First-principles data

compound & symmetry & system & theory & remark & result \\
\hline
Fe3As & P63/mmc & (10-10) surface, 8.7 Å film & PET-OMat-S (machine-learned potential) & - & surface energy per unit area 0.94 J/m^2 \\
Sn$_{3}$InLa$_{3}$ & C2/m & (0 0 1) facet, 14.7 Å thin film & HSE06 & - & WF 3.00 eV \\
InCu$_{2}$Ag$_{2}$ & R$\bar{3}$m & - & r2SCAN & - & volume per atom 16.5 Å^3/atom \\
IrPbCsH$_{6}$ & P3m1 & - & LDA & - & theoretical widest band gap in the vicinity of the Fermi level 1.877 eV; theoretical occupied-unoccupied gap 1.877 eV \\
Ga2Te5 & Cmc21 & - & SevenNet-l3i5+D3(BJ) (machine-learned potential) & - & volume per atom 31.4 Å^3/atom \\
ordered Zr$_{0.5}$Ti$_{0.5}$O$_{2}$ & I4$_{1}$md & (1 1 0) facet, 7.1 Å thin film & r2SCAN+rVV10 & - & ionization potential (IP) 7.77 eV \\
ordered Sn$_{0.375}$Si$_{0.625}$ & Pm & neutral Si vacancy ($\mathrm{V_{Si}}$) (site 2 of 5), 32-atom simulation cell, Sn-rich chemical potentials & SevenNet-0 (machine-learned potential) & - & formation energy 0.93 eV \\
ZnCu$_{6}$Pd & P$\bar{6}$m2 & Zn-site Sn ($\mathrm{Sn_{Zn}}$), sublattice concentration 1/6 & PET-OMAD-S (machine-learned potential) & - & substitution energy 0.39 eV \\
CoCr$_{2}$C & Pnma & (0 1 0) facet, 9.7 Å thin film & mBEEF & doubtful & net magnetization 0.35 Bohr magnetons per atom \\
GaNiIr$_{2}$ & Fm$\bar{3}$m & Ir-site Mn ($\mathrm{Mn_{Ir}}$), sublattice concentration 1/16 & MACE-MPA-0 (machine-learned potential) & - & substitution energy -0.30 eV \\
LiCoSO4F & P-1 & Fe substituting for Co (site 1 of 2), 1 in 4 & AM05 & doubtful: it includes the strain energy of another functional's geometry & substitution energy -0.84 eV \\
HfSTe & P2/m & ultrathin sheet, 1-layer-thick film & r2SCAN+rVV10 & doubtful & WF 5.03 eV \\